Task: estimate the MACE-MPA-0 (machine-learned potential) result for ordered Ba₁.₅Sr₀.₅SiO₄ (Amm2).
Answer: volume 14 Å³/atom

Task: estimate the PBEsol result for TiWMn (I4mm).
Answer: volume 14 Å³/atom

Task: estimate the r²SCAN+D3(BJ) result for C5H5NS3 (P-1).
Answer: volume 12 Å³/atom

Q: What does HSEsol+SOC give for Y2SiSe (R-3m)?
A: The volume is 24 Å³/atom.